Simulation summary

InGaZnO4 with an amorphous structure, O atom (bonded to 3 In and 1 Zn; 2.75 Å from the defect) at an O vacancy (charge 0; the missing O was bonded to 2 In and 2 Zn; nearest metals In at 1.7 Å, Zn at 1.8 Å, In at 2.4 Å, Ga at 3.0 Å and Zn at 3.5 Å) by LAK on r²SCAN geometries (remark: such values missed their lab check; a learned potential made the glass; includes a lasting rearrangement of the glass) → ¹⁷O C_Q 3.54 MHz